DFT results

AuGeS (Pmn21) was studied in r2SCAN meta-GGA, where its elastic constant C11 equals 110 GPa, its elastic constant C12 equals 69.4 GPa, its elastic constant C13 equals 66.1 GPa, its elastic constant C22 equals 117 GPa, its elastic constant C23 equals 74.9 GPa and its elastic constant C33 equals 149 GPa.
CuV2Te4 (Pm) was studied in r2SCAN meta-GGA, where its elastic constant C46 equals 0.4 GPa.